formula  space group  system  method  remark  result
WTiCN  P3m1  titanium-site zirconium, dopant: Zr, 11.1%  PBEsol  doubtful  total magnetic moment per cell 3.124 Bohr magnetons
Al5GaP3As3  P3m1  -  PET-OMAD-S (machine-learned potential)  -  bulk modulus B_0 75 GPa
4H-Cu  P63/mmc  neutral boron at an interstitial site, supercell size: 36 atoms  PBEsol  -  mean density of states in a window of roughly ±0.4 eV centred on E_F 0.311 states/eV per atom
ordered W0.5Mo0.5Se2  P-6m2  at a (0001) biaxial strain of -1.2%  PBE+D3(BJ)  -  lattice constant a 3.240 Å; unit-cell parameter c 12.80 Å
MoSeTe  P-6m2  tellurium-site antimony, site fraction 1/8  rev-vdW-DF2  -  substitution energy 1.0 eV
zinc-blende CdS  F-43m  Ga substituting for Cd, 1 in 16  PBEsol  doubtful  average of the 4 shortest interatomic distances from the doping site 2.332 Å
MoCrN2  P3m1  nitrogen-site carbon (site 1 of 4), dopant: C, 6.25%  PBE  doubtful  lattice constant a 2.789 Å; unit-cell parameter c 10.86 Å; average of the 6 shortest interatomic distances from the doping site 2.039 Å; change in average atomic volume 0.129 %
NbTa2C3  C2/m  -  r²SCAN  -  average distance d_avg from Nb to the 6 nearest atoms 2.252 Å
CoCuSi2  -  (010) film, about 12 Å thick (on the ordered crystal's own axes), with Au for the outermost Cu  r²SCAN  -  mean density of states in a window of roughly ±0.2 eV centred on E_F 0.482 states/eV per atom
SnNbSe2S2  P2/m  -  LDA  -  mean density of states in a window of roughly ±0.4 eV centred on E_F 0.404 states/eV per atom
Bi3SbSe3Te3  Cm  sheet, 1 layer  r2SCAN+D3(BJ)  -  mean distance to the closest neighbouring atom 2.905 Å; thickness between the outermost atoms 7.359 Å; lattice constant a 4.229 Å; b-axis lattice constant 7.329 Å
PbSnTe3  R3m  (11-20) surface, 4.3 Å film  optB88-vdW  doubtful: it includes the strain energy of another functional's geometry  surface energy γ 0.4 J/m2
Ga2NAs  R3m  C substituting for N, 1 in 7  PBEsol  -  lattice constant a 3.547 Å; unit-cell parameter c 18.25 Å; average of the 4 shortest interatomic distances from the doping site 2.045 Å; change in average atomic volume -0.592 %
GeSiC2  R3m  (11-20) surface, 4.7 Å film, hydrogen-capped  HSE06@PBE  -  E_vac − E_CBM 1.8 eV
ordered Sc0.5In0.25Al0.25N  R-3m  neutral scandium-on-indium antisite, vs. pure elements, 32 atoms/cell  PBEsol  -  formation energy E_f -4.7 eV
ordered Ge0.5Si0.5O2 (110)  I41md  film thickness 4.3 Å  HSE06@PBE  -  E_vac − E_VBM 10.1 eV